Simulation summary

| Formula | Symmetry | Method | Birefringence | Refractive index | experiment |
|---|---|---|---|---|---|
| Sr4BeAl7O3(BO3)8F | R3 | r2SCAN, of the electrons alone, at long wavelengths | 0.077 | 1.536 | - |
| Gd6WO12 | R-3 | HSE06, on the structure from r2SCAN, of the electrons alone, at long wavelengths | 0.051 | 2.034 | - |
| rhombohedral BiAlO3 | R3c | r2SCANh, of the electrons alone, at long wavelengths | 0.054 | 2.270 | - |
| lithium niobate (LiNbO3) | P63 | HSE06, of the electrons alone, at long wavelengths | 0.040 | 2.170 | LiNbO3 (R3c): size of the birefringence 0.086 (single crystal, at 633 nm), refractive index 2.272 (single crystal, at 700 nm) |
| LiBTe2 | I-42d | HSE06, of the electrons alone, at long wavelengths | 0.014 | 2.640 | - |
| NbVO5 | Pnma | r2SCAN+U, of the electrons alone, at long wavelengths | 0.214 | 2.151 | - |
| AgCuPa2N4 | P-6m2 | HSE06, of the electrons alone, at long wavelengths | 0.261 | 2.692 | - |
| Lu2ZrO5 | Cmcm | r2SCAN0, of the electrons alone, at long wavelengths | 0.053 | 1.835 | - |
| Ru2SiO4 | Fd-3m | r2SCANh, of the electrons alone, at long wavelengths | 0.000 | 2.382 | - |
| cesium perrhenate (CsReO4) | P21/c | PBE0, of the electrons alone, at long wavelengths | 0.024 | 1.513 | - |
| sodium metavanadate (NaVO3) | Cc | r2SCAN, of the electrons alone, at long wavelengths | 0.532 | 2.262 | NaVO3 (β, metamunirite, Pnma): refractive index 1.78 (at 589 nm, least principal value) |
| TaVO5 | Pnma | r2SCAN+U, of the electrons alone, at long wavelengths | 0.032 | 2.093 | - |
| Ga2Se5 | C2 | r2SCANh, of the electrons alone, at long wavelengths | 0.604 | 2.512 | - |
| Hg4MoO5 | P2/c | r2SCAN, of the electrons alone, at long wavelengths | 0.808 | 2.587 | - |
| GeSi2O6 | C2/c | r2SCAN, of the electrons alone, at long wavelengths | 0.023 | 1.595 | - |
| KYSnS4 | P21 | HSEsol, of the electrons alone, at long wavelengths | 0.316 | 2.114 | - |
| ZrNbO3N | Pca21 | HSE06, of the electrons alone, at long wavelengths | 0.112 | 2.544 | - |
| NaYSnS4 | P2/c | HSEsol, of the electrons alone, at long wavelengths | 0.493 | 2.213 | - |
| Be2GaO2(BO3) | Imma | r2SCAN, of the electrons alone, at long wavelengths | 0.071 | 1.799 | - |
| MoB2O6 | C2 | HSE06, of the electrons alone, at long wavelengths | 0.180 | 1.615 | - |
| rutile TiO2 | P42/mnm | HSE06, of the electrons alone, at long wavelengths | 0.216 | 2.452 | size of the birefringence 0.287 (rutile, at 589 nm), refractive index 2.76 (rutile, average) |
| SrTi2O5 | Cmmm | r2SCAN, of the electrons alone, at long wavelengths | 0.354 | 2.470 | - |
| CaGeN2 | P41212 | r2SCAN, of the electrons alone, at long wavelengths | 0.077 | 2.258 | - |
| lithium indium telluride (LiInTe2) | P-4m2 | r2SCAN, of the electrons alone, at long wavelengths | 0.116 | 2.575 | - |